First-principles data

* Sn2SiGe4C [#8]: MS2 (remark: doubtful: it includes the strain energy of another functional's geometry) energy of mixing from Sn2Si5C and Sn2Ge5C in the Cmm2 structure -13.64 meV/atom